Rb2CaH4 (I4/mmm), (001) surface, 14.6 Å film by WC -> calculated E_gap 3.06 eV
ordered Cd₀.₅Hg₀.₅S (R3m), Ga_Cd center, on 1 of 7 sublattice sites by LDA -> substitution energy 0.27 eV
ordered WGe₀.₇₅Si₁.₂₅ (Amm2), Vac_Si⁰ center (next to 1 Ge, 4 Si and 5 W), supercell size: 24 atoms by r2SCAN -> DOS within ~0.4 eV of E_F 0.315 states/eV per atom
rock-salt YN(110) slab (Fm3̄m), 5.1-Å-thick slab by SCAN -> work function Φ 2.78 eV